r2SCAN run on wurtzite GaN (space group P63mc), Mn on Ga's site next to P on N's site, charge 0, C3v symmetry, local vibrational mode: the highest of 2, mainly a stretch of Mn-P, in a phonon gap finished: share of the mode's kinetic energy (on the defect's P) = 0.71, share of the mode's kinetic energy (on a Mn 2.21 Å from the defect's P) = 0.15, share of the mode's kinetic energy (on a Ga 2.23 Å from the defect's P, the highest in share of 3 such) = 0.03, share of the mode's kinetic energy (on a Ga 2.23 Å from the defect's P, the 2nd highest in share of 3 such) = 0.03, share of the mode's kinetic energy (on a Ga 2.23 Å from the defect's P, the 3rd highest in share of 3 such) = 0.02, angle of the motion from the c axis (for the defect's P) = 2 degrees
r2SCAN+rVV10//rev-vdW-DF2 run on decomposition of SiH3Br* to SiH2Br* and H* on the Sc/Si-terminated (010) surface of ScSi indexed with c < a < b (remark: the same calculation in rev-vdW-DF2 missed its lab check; it probably has a faster way to split; no saddle was found on the path) finished: energy of the proposed path's top above the adsorbed reactant = 0.00 eV, energy of the proposed path's top relative to the gas-phase reactant = -1.76 eV
LAK on r2SCAN geometries run on Zn2SnO4 (P4122) doped with 1.5×10^21 cm^-3 Mo on Sn sites (12.5% substitution), neutral dopants in a periodic supercell, undoped r2SCAN lattice parameters, without SOC (remark: not checked against measurements) finished: calculated band gap of the undoped host = 2.263 eV
ωB97M-V/SMD//B3LYP-D4 run on Ta-O acid hydrolysis TS with H3O⁺ in water, TaO(OH)2-OTaO(OH)2 cluster model of Ta2O5, 6 further explicit waters, etchant at 1 mol/L, hydrolysis; at this point: Ta-O breaks finished: Ta-O Wiberg bond order (bond to the leaving group) = 0.05
ωB97M-V/SMD//B3LYP-D4 run on the second intermediate in the aqueous cleavage of the Si-O bond of Si(OSi(OH)3)2F-OSi(OH)3 (a cluster model of SiO2) by OH⁻, 3 further explicit waters, etchant at 1 mol/L, associative path; at this point: adduct finished: Si-O Wiberg bond order (bond to the leaving group) = 0.55, intrinsic atomic orbital charge on the central Si = 1.92 e, intrinsic atomic orbital charge on the leaving O = -1.03 e
rev-vdW-DF2 run on (101)-oriented alpha-cristobalite SiO2 with 4.9 Q3 Si-OH surface sites per nm², band of the rock of CH2 bonded to C and Si (mixed with the antisymmetric Si-O stretch of O bonded to C and Si; one mode per cell) at the reacting site after the step O-H* + Si(nPr)(OMe)3 → O-Si(nPr)(OMe)2* + MeOH, supercell cross-section 1.6 nm² (remark: such values missed their lab check in r2SCAN+rVV10; the product may have lower forms; less sure, as it couples to atoms that were held) finished: harmonic wavenumber = 692 cm-1
optB88-vdW//rev-vdW-DF2 run on the reaction CH3CHI* → CH2CHI* + H* on Cu(111) (remark: not checked against measurements) finished: reaction energy (each species adsorbed separately) = 0.63 eV
HSE06 run on β-Ga2O3, Ag atom occupying a Ga lattice site, charge -1, spin 1/2, on the Ga site with 6 O at a mean 2.00 Å, about C1 symmetry, nucleus: Ag with 6 O at 2.08 to 2.41 Å, part of the defect and with the most spin (remark: transition-metal guests' couplings missed their lab check; the orbital term is left out, and may be large) finished: isotropic ¹⁰⁷Ag hyperfine coupling a = 109 MHz, axial ¹⁰⁷Ag hyperfine coupling b (A∥ = a + 2b) = 36.4 MHz
DD-PBE0 on HSE06 geometries run on rutile SnO2 (space group P42/mnm, #136), In–In defect pair (In_Sn–In_Sn), charge +1, spin 3/2, about C1 symmetry, nucleus: O with 2 Sn at 2.16 to 2.17 Å and 1 In at 2.29 Å, 2.93 Å from the atom with the most spin (remark: a lower, rearranged state exists; a state with opposed spins is lower; the ground state is unsure) finished: isotropic ¹⁷O hyperfine coupling a = -16.9 MHz, axial ¹⁷O hyperfine coupling b (A∥ = a + 2b) = -43.9 MHz, quadrupole coupling eQVzz/h of ¹⁷O = -13.6 MHz, net spin on the atom (in its Voronoi cell) = 0.900 electrons
LAK ΔSCF on r2SCAN geometries run on amorphous In-Ga-O with In:Ga = 3:1, nearest metal to an H on metal at an O vacancy holding two H (charge 0) (remark: not checked against measurements; a learned potential made the glass) finished: core-level Ga 2p binding-energy shift (relative to its element's mean in the defect-free film, mean over 9 sites where that is Ga) = -0.15 eV, core-level Ga 2p binding-energy shift (relative to its element's mean in the defect-free film, lowest of 9 sites where that is Ga) = -0.73 eV, core-level Ga 2p binding-energy shift (relative to its element's mean in the defect-free film, highest of 9 sites where that is Ga) = 0.15 eV, scatter (1σ) of the core-level Ga 2p binding-energy shift (over 9 sites where that is Ga) = 0.28 eV, core-level Ga 2p binding-energy shift (relative to its element's mean in the defect-free film, mean over the 6 sites where it's bonded to 3 O and 1 H) = -0.22 eV, core-level Ga 2p binding-energy shift (relative to its element's mean in the defect-free film, mean over the 3 sites where it's bonded to 4 O and 1 H) = -0.02 eV
rev-vdW-DF2//r2SCAN+rVV10 run on NH2 adsorbed on Ge(100)-(2×1) with one SH and one H per dimer, all SH on the same side of the row, undissociated, 0.78 molecules/nm² (remark: not checked against measurements; at best metastable, as a reacted form is lower in r2SCAN+rVV10; a bond of the surface opens) finished: adsorption energy (negative if bound) = -1.71 eV
r2SCAN run on Ir substituting for Al at the coincidence interface of IrAl(110) with O-terminated α-quartz SiO2(0001), substituting for Al 0.8 Å from the interface plane, one antisite atom per 1.27 nm², matched at 10:6 surface cells, rotated by 0°, SiO2 strained by 1.4% and -0.6% (remark: not checked against measurements; an idealized interface, with no sites tried inside the SiO2; the partner has distorted; the host has moments that may be an artifact) finished: segregation energy from a substitutional site in bulk IrAl (negative if bound) = -0.57 eV
RPBE//rev-vdW-DF2 run on the reaction AlClI* → AlI* + Cl* on Al-terminated NiAl(100) finished: activation barrier from the adsorbed reactant = 0.20 eV
LC-ωPBE-D3(BJ)/SMD//B3LYP-D4 run on the aqueous cleavage of the Hf-O bond of Hf(OH)F2-OHf(OH)3 (a cluster model of HfO2) by H3PO4, 3 further explicit waters, etchant at 1 mol/L, a path on which the metal first binds the new group (remark: this method missed its lab check; in ωB97M-V/SMD it lies below a neighboring minimum, so is no barrier from that side; includes the metal's uptake of water; the metal may hold too few waters; forms with a further bridge, which can be much lower, were left out) finished: Gibbs energy of the second transition state relative to the separated reactants (H transfer, 25 °C) = -134.0 kJ/mol
r2SCAN run on a-In–Ga–Zn–O with cation ratio In:Ga:Zn = 1:3:2, O atom (bonded to 1 In and 2 Zn; 2.77 Å from the defect) at an O vacancy (charge +2; the missing O was bonded to 2 In, 1 Ga and 1 Zn; nearest metals Zn at 2.2 Å, In at 2.3 Å, In at 2.3 Å, Ga at 2.9 Å and Ga at 3.2 Å) (remark: not checked against measurements; a learned potential made the glass; without the cell's charged background, about 0.2 eV higher per unit of positive charge; with the core hole its sign may differ) finished: initial-state O 1s binding-energy shift (relative to its element's mean in the defect-free film) = -0.16 eV, initial-state O 1s binding-energy shift (relative to the same atom without the defect) = 0.08 eV
r2SCAN run on ZnTe (space group F-43m, #216), (111) surface plane, 21.2 Å thick slab, stepped cut, 8.65 × 8.65 Å surface cell, γ = 60°, topmost Zn atom on one of the two faces (remark: may depend on the slab's thickness) finished: Bader charge = 0.54 e, shortest Zn-Te distance = 2.542 Å